First-principles data

r²SCAN run on PtCuAl4 (space group I422), Sn substituting for Al, 1 in 16 finished: D(E) averaged from about 0.4 eV below to about 0.4 eV above E_F = 0.334 states/eV per atom
HSE06 run on alpha-NaS (space group P-62m), (10-10) surface, 17.7 Å film finished: electron affinity (EA) = 2.9 eV
PBE run on Al2LaGe2 (11-20) surface (space group #164), 6.5 Å film finished: workfunction = 3.6 eV
WC run on BaAl2Si2 (space group Pnma), (010) surface, 8.5 Å film finished: electron affinity (EA) = 3.0 eV
PBE run on GeSi2N4 (space group Cc), V substituting for Si (site 1 of 2), 1 in 8 finished: substitution energy E_sub = 1.4 eV
WC run on body-centered cubic niobium (110) surface, 11.7 Å film finished: D(E) averaged from about 0.2 eV below to about 0.2 eV above E_F = 1.427 states/eV per atom
PBE run on Mo3W2 (001) surface (space group #12), 8.1 Å film finished: D(E) averaged from about 0.2 eV below to about 0.2 eV above E_F = 0.911 states/eV per atom
PBE+D3(BJ) run on 3R-molybdenum disulphide, under +1.5% of biaxial strain in the (0001) plane finished: a = 3.199 Å, c lattice constant = 17.82 Å [measured: unstrained MoS2 (3R, R3m): a = 3.16, c = 18.33 Å]
GFN1-xTB (tight binding) run on MoW2TaS8 (space group #1) finished: V/N = 17 A^3/atom
GFN1-xTB (tight binding) run on GeSi5 (space group #12) finished: compression modulus = 83 GPa
PBEsol+D3(BJ) run on rock-salt magnesium oxide, neutral hydrogen interstitial, 54-atom cell, Mg-rich (remark: doubtful: it includes the strain energy of another functional's geometry) finished: formation enthalpy = 3.6 eV
PBE run on WNbO4 (space group Cmmm), (010) surface, 7.0 Å film (remark: doubtful: it includes the strain energy of another functional's geometry) finished: surface energy = 0.9 J m⁻²
r²SCAN run on AuPdZn2 (space group Fm-3m), (110) surface, 4.4 Å film (remark: doubtful) finished: D(E) averaged from about 0.2 eV below to about 0.2 eV above E_F = 0.293 states/eV per atom
SevenNet-0 (machine-learned potential) run on β-diantimony tetroxide finished: E_f = -1.4 eV per atom [measured: Sb2O4 (orthorhombic, Pna21): formation enthalpy -908 kJ/mol]
LDA run on Al2TeSe (space group R3m), neutral Te-on-Se antisite, 28-atom cell, from the pure elements (remark: doubtful: it includes the strain energy of another functional's geometry) finished: formation enthalpy = 0.6 eV
LDA run on InAgCl4 (space group #12), freestanding sheet, 2 layers finished: electron affinity (EA) = 5.1 eV
PBE run on WHfO4 (100) surface (space group #4), 5.0 Å film finished: average distance from each atom to its closest neighbor = 1.986 Å, film thickness (nucleus to nucleus) = 4.084 Å, minimum atomic pair distance r_min = 1.898 Å
PBEsol run on H4MnO2Cl2 (space group #12) (remark: not the ground state) finished: E_f = -1.1 eV per atom [measured: formation enthalpy -1092 kJ/mol (monoclinic)]
optB88-vdW run on Cd3Sc (space group #194) finished: D(E) averaged from about 0.2 eV below to about 0.2 eV above E_F = 0.637 states/eV per atom
PBEsol run on Ge3C (space group #156), bismuth-for-germanium substitution (site 6 of 6), 1 in 24 finished: D(E) averaged from about 0.4 eV below to about 0.4 eV above E_F = 0.240 states/eV per atom
PBEsol run on hexagonal lanthana (001) surface, 18.1 Å film finished: surface energy = 0.8 J m⁻²
PBEsol run on Ru2Pt (space group Immm) finished: D(E) averaged from about 0.4 eV below to about 0.4 eV above E_F = 0.894 states/eV per atom
rigid-ion Morse (force field) run on TiGeO4 (space group Cmmm) finished: compression modulus = 253 GPa
LDA run on zinc-blende SiGe (110) surface, 5.9 Å film, hydrogen-capped finished: electron affinity (EA) = 3.4 eV